Calculated properties

We ran r2SCAN on RuAuZn2 (P4/mmm) and found that its average QTAIM atomic volume of Ru is 16.5 Å^3, its average QTAIM atomic volume of Au is 19.3 Å^3 and its average QTAIM atomic volume of Zn is 10.9 Å^3.
We ran r2SCAN on Zr3Pt5 (P4/mmm) and found that its average QTAIM atomic volume of Zr is 12.4 Å^3 and its average QTAIM atomic volume of Pt is 21.0 Å^3.
When C$_9$H$_{15}$N$_3$O (#2) is calculated with r²SCAN+rVV10, the average QTAIM atomic volume of C is 8.3 Å^3, the average QTAIM atomic volume of H is 6.1 Å^3, the average QTAIM atomic volume of O is 17.0 Å^3 and the average QTAIM atomic volume of N is 12.9 Å^3.
We ran r2SCAN on YRhAu$_2$ (#139) and found that its average QTAIM atomic volume of Y is 13.2 Å^3, its average QTAIM atomic volume of Rh is 19.0 Å^3 and its average QTAIM atomic volume of Au is 20.2 Å^3.